[DFT (r2SCAN)] Rb2Ag2TiSe4 in C222: lowest optical phonon at the zone centre (negative if imaginary) = 26.68 cm⁻¹, mean electronic relative permittivity = 4.935, long-wavelength refractive index (mean over directions) = 2.222
[r²SCAN+D4] cubic Rb2SCl6 in Fm-3m, cubic, +1% uniaxial strain along [111]: theoretical smallest direct gap = 2.493 eV
[hybrid DFT (HSE06)] trigonal Mg2HgCd3S3Te3 in P31m, trigonal: mean electron mass = 0.17 m_e
[optB88-vdW] rhombohedral NaAg2InCl6 in R3, rhombohedral (remark: doubtful: it includes the strain energy of another functional's geometry): energy of formation = -1.17 eV/atom